Computed values

PET-OMAD-S (machine-learned potential) run on ZrSe2, sheet finished: average in-plane Young's modulus of the sheet = 59.59 N/m